## clean Cu(111) vs. SiOCH modelled as methylated a-SiO2 with 2.8 Si-CH3/nm² and 1.4 OH/nm², initial uptake of bis(ethylcyclopentadienyl)ruthenium after the inhibitor (dimethylamino)trimethylsilane (100 Pa; a layer with a one-molecule gap in each cell wherever it stays, which leaves SiOCH with none), precursor supplied at 10 Pa
transition-state theory on r2SCAN+rVV10 (no better than guessing on published processes) results
remark: this method missed its lab check on sticking probabilities; first steps on ideal surfaces, not a film's selectivity; one patch of a glass that a learned potential made; the slab may have a lower form; this approach missed its lab check on selectivity; uptake on Cu(111) may be too high; uptake on SiOCH may be too high
log10 of the uptake selectivity for Cu(111) over SiOCH (ratio of rates) at 250 °C: 15.8
log10 of the uptake selectivity for Cu(111) over SiOCH (ratio of rates) at 350 °C: 12.6